DFT results

| compound | space group | method | theoretical VBM–CBM gap [eV] | experiment |
|---|---|---|---|---|
| orthorhombic Li4GeSe4 | #23 | HSEsol | 3.0 | - |
| orthorhombic PbTh2O4F2 | #59 | HSE06 hybrid DFT | 5.0 | - |
| orthorhombic Cs2SbF5 | #63 | HSE06 hybrid DFT | 6.3 | - |
| orthorhombic Li2CdGeSe4 | #31 | HSEsol | 2.5 | Li2CdGeSe4 (orthorhombic): band gap = 2.5 eV |